Simulation summary

Ta in Im-3m, randomly placed interstitial H atoms, 6.0 per 100 lattice sites by LDA on PBEsol geometries => density of states at the Fermi level 1.1 states/(eV atom)
monolayer PtSe2 on a polar monolayer of α-In2Se3-type Ga2S3, 1×1 on 1×1 cells, the polar layer strained to fit, the polar layer's dipole towards PtSe2, which lies on its fourfold side by r2SCAN+rVV10 (remark: not checked against measurements) => valence band offset (PtSe2's edge minus the polar layer's) 0.012 eV, valence band edge of PtSe2 relative to the vacuum below the polar layer -7.292 eV, conduction band offset (PtSe2's edge minus the polar layer's) -0.456 eV, conduction band edge of PtSe2 relative to the vacuum below the polar layer -5.702 eV
single Au atom adsorbed on Ir(111) by r2SCAN+rVV10 (remark: this method missed its lab check on metal adatoms) => adsorption energy from the free atom (negative if bound) -3.448 eV
gaseous PdH2⁻, doublet, anion of: palladium dihydride by ωB97X-D3(BJ) => Pd-H distance (center to ligand) 1.705 Å, H-Pd-H angle 180 degrees
third transition state of the In-P cleavage reaction in the aqueous etching of InP by HBr (modeled with the InCl2(H2O)-PH2 cluster), 3 further explicit waters, etchant at 1 mol/L, its parts already together, a path on which the metal first binds the new group; at this point: In-P breaks by B3LYP-D4/C-PCM => In-P distance (bond to the leaving group) 3.847 Å, magnitude of the imaginary frequency 68 cm-1
B4 OZn, Sb dopant on a Zn site, charge +3, no free-carrier scattering, 1e20 defects/cm³ by PBEsol (partly with r2SCAN force constants) + T-matrix and Boltzmann transport (remark: the same calculation in r2SCAN missed its lab check on dopants that give free carriers; the change in the bonds probably reaches beyond the atoms calculated; the longest shear waves are probably too slow) => mean phonon-defect scattering rate from the mass change alone (0.5 THz) 0.0098 ns⁻¹, mean phonon-defect scattering rate from the mass change alone (1 THz) 0.17 ns⁻¹
LaF3(0001) facet, ligand transfer F* + Al(CH3)3 → CH3* + AlF(CH3)2, which hands CH3 to a top La atom (originally bonded to 9 F), 1.33 nm² cell by transition-state theory on ωB97M-V//r2SCAN+rVV10 (remark: r2SCAN+rVV10 missed its lab check on barriers; a higher saddle may lie on the way; a lower path may exist; the products lie above the transition state) => log10 of the rate of crossing the barrier in s⁻¹ (from the gas at 1 Torr, per free site, 350 °C) -2.4, log10 of the rate constant of crossing the barrier in s⁻¹ (from the adsorbed state, 150 °C) -7.4, log10 of the rate constant of crossing the barrier in s⁻¹ (from the adsorbed state, 250 °C) -3.7, log10 of the rate constant of crossing the barrier in s⁻¹ (from the adsorbed state, 350 °C) -1.1
bare α-Al2O3(0001), C atom (in C2H5Al; bonded to 3 H and C) of reacted AlEt3 (split into C2H5Al (on O) and 2 × C2H5 (on Al)), coverage 0.73 per nm² by r2SCAN ΔSCF on r2SCAN+rVV10 geometries (remark: not checked against measurements; other products may be lower) => core-level C 1s binding-energy shift (relative to C bonded to 3 H and C in gaseous AlEt3) -1.47 eV, initial-state part of the C 1s shift (relative to C bonded to 3 H and C in gaseous AlEt3) -0.58 eV, final-state (screening) part of the C 1s shift (relative to C bonded to 3 H and C in gaseous AlEt3) -0.89 eV
SiO2 on a 4H-SiC(1-100) substrate, Si atom (bonded to 1 O at 1.66 Å and 3 C at 1.78 to 1.94 Å; 1.8 Å from the defect's centre; 0.1 Å into the 4H-SiC from the interface) at a C dangling bond (backed by three Si) (charge -1; 0.2 Å into the 4H-SiC from the interface) in a stack by r2SCAN ΔSCF on HSE06 geometries (remark: atoms' shifts narrowly missed their lab check; one small model of the interface; the frozen core made Si's shifts 12% too large in test molecules) => core-level Si 2p binding-energy shift (relative to the same atom without the defect) -1.15 eV
oxygen vacancy occupied by two hydrogen atoms in low-density amorphous InGaZnO4 (4.75 g/cm³), mean over sites, Fermi level at the conduction band minimum, against ½O2 and ½H2 by HISS (remark: a learned potential made the glass; not checked against measurements) => formation energy (charge +2) 4.07 eV, formation energy (charge 0) 3.78 eV
elementary step SiHI2* → SiI2* + H* at the Co/Si-terminated (100) surface of CoSi by harmonic transition-state theory on rev-vdW-DF2 (remark: this method missed its lab check on barriers) => log10 of the forward rate constant in s⁻¹ (200 °C) 13.0, log10 of the forward rate constant in s⁻¹ (300 °C) 13.0, log10 of the forward rate constant in s⁻¹ (400 °C) 13.1, log10 of the backward rate constant in s⁻¹ (300 °C, per site at unit coverages) 12.6
self-trapped-hole peroxide state (q = +2) in a-In-Ga-Zn-O with In:Ga:Zn = 5:1:3, Fermi level at the conduction band minimum, against the perfect film by HISS (remark: a learned potential made the glass; not checked against measurements, and a related check on crystals missed) => standard deviation over sites at the top of the valence band of the formation energy (charge +2) 0.25 eV